{"formula": "LaIrCuZn", "sg": "R3m, #160", "xc": "r2SCAN", "worst-axis ρ_0λ [×10⁻¹⁶ Ω m²]": 21.9}
{"formula": "AgFeF5", "sg": "C2/c, #15", "xc": "r2SCAN+U", "⟨V_Bader⟩(Ag) [Å³]": 16.2, "⟨V_Bader⟩(Fe) [Å³]": 7.1, "⟨V_Bader⟩(F) [Å³]": 15.1}